lithium copper zirconium sulfide LiCu3ZrS4 (space group P-43m, no. 215)
functional: r²SCAN shifted to the HSE06 gap
refractive index at long wavelengths: 2.41
electronic permittivity: 5.82
refractive index at 589 nm: 2.56
Abbe number: 12
onset of direct absorption at 1 per μm: 3.25 eV
theoretical onset above band gap: 0.17 eV

Cs4Ge2S7 (space group C2/c)
functional: r²SCAN+rVV10
energy above hull: 1 meV/atom
cohesive energy: 3.60 eV/atom
density: 3.54 g/cm³

NaSn(CO3)(PO4) (space group P21/m)
functional: r2SCAN
electron density of states mass: 0.70 m_e
effective density of conduction states at 300 K: 1.5e+19 per cm³
distance to the next conduction band: 0.88 eV
hole mass: 40 m_e
hole density of states mass: 30 m_e
effective density of valence states at 300 K: 4.1e+21 per cm³

F8Ge2Si (space group C2/m, no. 12)
functional: r²SCAN+rVV10
mean Bader basin volume (Ge): 17.1 Å³
mean Bader basin volume (Si): 2.3 Å³
mean Bader basin volume (F): 14.1 Å³